Simulation summary

Compound  System  Functional  Result
two-atom system of uncharged Zr and Lu in free space  lowest electronic state found, spin-unrestricted  scalar-relativistic r²SCAN  expectation value of S² (1.4 Å apart) 3.76; expectation value of S² (1.5 Å apart) 3.77; expectation value of S² (1.6 Å apart) 3.78; expectation value of S² (1.8 Å apart) 0.78; expectation value of S² (2 Å apart) 0.76; expectation value of S² (2.2 Å apart) 3.91
two-atom system of uncharged Se and Re in free space  lowest electronic state found, spin-unrestricted  scalar-relativistic r²SCAN  expectation value of S² (0.35 Å apart) 0.76; expectation value of S² (0.4 Å apart) 3.75; expectation value of S² (0.45 Å apart) 3.75; expectation value of S² (0.5 Å apart) 0.77; expectation value of S² (0.6 Å apart) 0.76; expectation value of S² (0.7 Å apart) 0.76
two-atom system of uncharged Na and Pd in free space  lowest electronic state found, spin-unrestricted  scalar-relativistic r²SCAN  expectation value of S² (0.2 Å apart) 3.75; expectation value of S² (0.25 Å apart) 3.75; expectation value of S² (0.3 Å apart) 3.75; expectation value of S² (0.35 Å apart) 3.75; expectation value of S² (0.4 Å apart) 0.78; expectation value of S² (0.45 Å apart) 0.76
two-atom system of uncharged Pd and Cd in free space  lowest electronic state found, spin-unrestricted  scalar-relativistic r²SCAN  expectation value of S² (1.4 Å apart) 0.00; expectation value of S² (1.5 Å apart) 0.00; expectation value of S² (1.6 Å apart) 0.00; expectation value of S² (1.8 Å apart) 0.00; expectation value of S² (2 Å apart) 0.00; expectation value of S² (2.2 Å apart) 0.00
two-atom system of uncharged Fe and Kr in free space  lowest electronic state found, spin-unrestricted  scalar-relativistic r²SCAN  expectation value of S² (0.6 Å apart) 0.00; expectation value of S² (0.7 Å apart) 0.00; expectation value of S² (0.8 Å apart) 0.00; expectation value of S² (0.9 Å apart) 0.00; expectation value of S² (1 Å apart) 2.01; expectation value of S² (1.1 Å apart) 2.01
an isolated pair of neutral Cu and Rh atoms  lowest electronic state found, spin-unrestricted  scalar-relativistic r²SCAN  expectation value of S² (0.7 Å apart) 0.00; expectation value of S² (0.8 Å apart) 0.00; expectation value of S² (0.9 Å apart) 0.00; expectation value of S² (1 Å apart) 0.00; expectation value of S² (1.1 Å apart) 0.00; expectation value of S² (1.2 Å apart) 0.00
two-atom system of uncharged La and Hf in free space  lowest electronic state found, spin-unrestricted  scalar-relativistic r²SCAN  expectation value of S² (1.5 Å apart) 3.76; expectation value of S² (1.6 Å apart) 3.77; expectation value of S² (1.8 Å apart) 0.76; expectation value of S² (2 Å apart) 0.81; expectation value of S² (2.2 Å apart) 0.77; expectation value of S² (2.4 Å apart) 0.76
an isolated pair of neutral B and In atoms  lowest electronic state found, spin-unrestricted  scalar-relativistic r²SCAN  expectation value of S² (0.4 Å apart) 0.00; expectation value of S² (0.45 Å apart) 2.01; expectation value of S² (0.5 Å apart) 2.01; expectation value of S² (0.6 Å apart) 2.01; expectation value of S² (0.7 Å apart) 2.01; expectation value of S² (0.8 Å apart) 2.01
two-atom system of uncharged Kr and Hg in free space  lowest electronic state found, spin-unrestricted  scalar-relativistic r²SCAN  expectation value of S² (0.35 Å apart) 6.02; expectation value of S² (0.4 Å apart) 6.01; expectation value of S² (0.45 Å apart) 1.02; expectation value of S² (0.5 Å apart) 2.01; expectation value of S² (0.6 Å apart) 2.02; expectation value of S² (0.7 Å apart) 2.01
two-atom system of uncharged N and As in free space  lowest electronic state found, spin-unrestricted  scalar-relativistic r²SCAN  expectation value of S² (0.9 Å apart) 0.00; expectation value of S² (1 Å apart) 0.00; expectation value of S² (1.1 Å apart) 0.00; expectation value of S² (1.2 Å apart) 0.00; expectation value of S² (1.3 Å apart) 0.00; expectation value of S² (1.4 Å apart) 0.00
two-atom system of uncharged O and Rb in free space  lowest electronic state found, spin-unrestricted  scalar-relativistic r²SCAN  expectation value of S² (1.6 Å apart) 0.75; expectation value of S² (1.8 Å apart) 0.76; expectation value of S² (2 Å apart) 0.76
two-atom system of uncharged Cu and As in free space  lowest electronic state found, spin-unrestricted  scalar-relativistic r²SCAN  expectation value of S² (0.6 Å apart) 0.00; expectation value of S² (0.7 Å apart) 0.00; expectation value of S² (0.8 Å apart) 0.00; expectation value of S² (0.9 Å apart) 0.00; expectation value of S² (1 Å apart) 2.01; expectation value of S² (1.1 Å apart) 2.01
two-atom system of uncharged He and Ca in free space  lowest electronic state found, spin-unrestricted  scalar-relativistic r²SCAN  expectation value of S² (0.05 Å apart) 6.00; expectation value of S² (0.07 Å apart) 6.00; expectation value of S² (0.1 Å apart) 6.00; expectation value of S² (0.125 Å apart) 6.00; expectation value of S² (0.15 Å apart) 2.12; expectation value of S² (0.2 Å apart) 2.01
two-atom system of uncharged Cl and As in free space  lowest electronic state found, spin-unrestricted  scalar-relativistic r²SCAN  expectation value of S² (0.5 Å apart) 6.01; expectation value of S² (0.6 Å apart) 2.01; expectation value of S² (0.7 Å apart) 2.01; expectation value of S² (0.8 Å apart) 2.01; expectation value of S² (0.9 Å apart) 2.01; expectation value of S² (1 Å apart) 2.01
two-atom system of uncharged Al and La in free space  lowest electronic state found, spin-unrestricted  scalar-relativistic r²SCAN  expectation value of S² (1.2 Å apart) 6.07; expectation value of S² (1.3 Å apart) 0.00; expectation value of S² (1.4 Å apart) 0.00; expectation value of S² (1.5 Å apart) 0.00; expectation value of S² (1.6 Å apart) 0.00; expectation value of S² (1.8 Å apart) 0.00
an isolated pair of neutral Mg and Zr atoms  lowest electronic state found, spin-unrestricted  scalar-relativistic r²SCAN  expectation value of S² (1.8 Å apart) 6.22; expectation value of S² (2 Å apart) 6.22; expectation value of S² (2.2 Å apart) 6.17; expectation value of S² (2.4 Å apart) 6.02; expectation value of S² (2.6 Å apart) 6.01
two-atom system of uncharged Cr and Ga in free space  lowest electronic state found, spin-unrestricted  scalar-relativistic r²SCAN  expectation value of S² (0.25 Å apart) 0.75; expectation value of S² (0.3 Å apart) 0.76; expectation value of S² (0.35 Å apart) 0.76; expectation value of S² (0.4 Å apart) 0.75; expectation value of S² (0.45 Å apart) 0.75; expectation value of S² (0.5 Å apart) 0.78
an isolated pair of neutral K and Bi atoms  lowest electronic state found, spin-unrestricted  scalar-relativistic r²SCAN  expectation value of S² (2.2 Å apart) 0.00; expectation value of S² (2.4 Å apart) 2.01; expectation value of S² (2.6 Å apart) 2.01; expectation value of S² (2.8 Å apart) 2.02; expectation value of S² (3 Å apart) 2.02
two-atom system of uncharged Se and Ag in free space  lowest electronic state found, spin-unrestricted  scalar-relativistic r²SCAN  expectation value of S² (1.3 Å apart) 0.75; expectation value of S² (1.4 Å apart) 0.75; expectation value of S² (1.5 Å apart) 0.75; expectation value of S² (1.6 Å apart) 0.75; expectation value of S² (1.8 Å apart) 0.75; expectation value of S² (2 Å apart) 0.76
two-atom system of uncharged Zr and Re in free space  lowest electronic state found, spin-unrestricted  scalar-relativistic r²SCAN  expectation value of S² (1.4 Å apart) 0.75; expectation value of S² (1.5 Å apart) 0.75; expectation value of S² (1.6 Å apart) 0.76; expectation value of S² (1.8 Å apart) 0.76; expectation value of S² (2 Å apart) 0.93
two-atom system of uncharged Cl and I in free space  lowest electronic state found, spin-unrestricted  scalar-relativistic r²SCAN  expectation value of S² (1.2 Å apart) 0.00; expectation value of S² (1.3 Å apart) 0.00; expectation value of S² (1.4 Å apart) 0.00; expectation value of S² (1.5 Å apart) 0.00; expectation value of S² (1.6 Å apart) 0.00; expectation value of S² (1.8 Å apart) 0.00
two-atom system of uncharged He and Te in free space  lowest electronic state found, spin-unrestricted  scalar-relativistic r²SCAN  expectation value of S² (0.8 Å apart) 0.00; expectation value of S² (0.9 Å apart) 0.00; expectation value of S² (1 Å apart) 0.00; expectation value of S² (1.1 Å apart) 0.00; expectation value of S² (1.2 Å apart) 0.00; expectation value of S² (1.3 Å apart) 0.00
two-atom system of uncharged Ba and Hg in free space  lowest electronic state found, spin-unrestricted  scalar-relativistic r²SCAN  expectation value of S² (0.4 Å apart) 2.01; expectation value of S² (0.45 Å apart) 2.01; expectation value of S² (0.5 Å apart) 2.01; expectation value of S² (0.6 Å apart) 2.01; expectation value of S² (0.7 Å apart) 2.01; expectation value of S² (0.8 Å apart) 2.04
two-atom system of uncharged Ag and In in free space  lowest electronic state found, spin-unrestricted  scalar-relativistic r²SCAN  expectation value of S² (0.8 Å apart) 2.01; expectation value of S² (0.9 Å apart) 2.01; expectation value of S² (1 Å apart) 2.01; expectation value of S² (1.1 Å apart) 2.02; expectation value of S² (1.2 Å apart) 2.03; expectation value of S² (1.3 Å apart) 2.04
two-atom system of uncharged Cu and Rb in free space  lowest electronic state found, spin-unrestricted  scalar-relativistic r²SCAN  expectation value of S² (0.6 Å apart) 2.06; expectation value of S² (0.7 Å apart) 0.00; expectation value of S² (0.8 Å apart) 0.00; expectation value of S² (0.9 Å apart) 0.00; expectation value of S² (1 Å apart) 0.00; expectation value of S² (1.1 Å apart) 0.00
Ca–Ca pair (neutral atoms, isolated)  lowest electronic state found, spin-unrestricted  scalar-relativistic r²SCAN  expectation value of S² (0.5 Å apart) 1.00; expectation value of S² (0.6 Å apart) 2.00; expectation value of S² (0.7 Å apart) 2.00; expectation value of S² (0.8 Å apart) 6.00; expectation value of S² (0.9 Å apart) 6.01; expectation value of S² (1 Å apart) 6.01
two-atom system of uncharged Ar and La in free space  lowest electronic state found, spin-unrestricted  scalar-relativistic r²SCAN  expectation value of S² (1.2 Å apart) 8.76; expectation value of S² (1.3 Å apart) 3.84; expectation value of S² (1.4 Å apart) 3.76; expectation value of S² (1.5 Å apart) 0.76; expectation value of S² (1.6 Å apart) 0.76; expectation value of S² (1.8 Å apart) 0.77
two-atom system of uncharged Ca and Sr in free space  lowest electronic state found, spin-unrestricted  scalar-relativistic r²SCAN  expectation value of S² (1.2 Å apart) 1.00; expectation value of S² (1.3 Å apart) 2.00; expectation value of S² (1.4 Å apart) 2.00; expectation value of S² (1.5 Å apart) 2.02; expectation value of S² (1.6 Å apart) 2.02; expectation value of S² (1.8 Å apart) 2.01
two-atom system of uncharged Ca and Ir in free space  lowest electronic state found, spin-unrestricted  scalar-relativistic r²SCAN  expectation value of S² (1.3 Å apart) 0.76; expectation value of S² (1.4 Å apart) 0.76; expectation value of S² (1.5 Å apart) 0.76; expectation value of S² (1.6 Å apart) 0.76; expectation value of S² (1.8 Å apart) 0.76; expectation value of S² (2 Å apart) 0.77
an isolated pair of neutral Si and Cs atoms  lowest electronic state found, spin-unrestricted  scalar-relativistic r²SCAN  expectation value of S² (2 Å apart) 0.76; expectation value of S² (2.2 Å apart) 0.76; expectation value of S² (2.4 Å apart) 3.75; expectation value of S² (2.6 Å apart) 3.75; expectation value of S² (2.8 Å apart) 3.75
an isolated pair of neutral Mo and Hg atoms  lowest electronic state found, spin-unrestricted  scalar-relativistic r²SCAN  expectation value of S² (1.5 Å apart) 6.01; expectation value of S² (1.6 Å apart) 6.25; expectation value of S² (1.8 Å apart) 12.01; expectation value of S² (2 Å apart) 12.01; expectation value of S² (2.2 Å apart) 12.01; expectation value of S² (2.4 Å apart) 12.01
two-atom system of uncharged Al and Cr in free space  lowest electronic state found, spin-unrestricted  scalar-relativistic r²SCAN  expectation value of S² (0.45 Å apart) 0.76; expectation value of S² (0.5 Å apart) 0.76; expectation value of S² (0.6 Å apart) 0.76; expectation value of S² (0.7 Å apart) 1.03; expectation value of S² (0.8 Å apart) 1.56; expectation value of S² (0.9 Å apart) 3.78